According to MS-B86bl, B2 CoAl has a cell volume per atom of 11.4 A^3/atom. At the GGA-PBEsol level, antifluorite Mg2C (-1.5% (001) biaxial strain) shows a static ε_r of 15.9. At the PET-MAD-S 1.6 (machine-learned potential) level, LiYRhSb (F-43m) shows a wavenumber of the lowest-lying optical phonon at the Brillouin zone centre (negative if imaginary) of 99.48 1/cm. According to DFT-LDA, Co2TiSi2 (I4/mmm) has a cell volume per atom of 12.2 A^3/atom.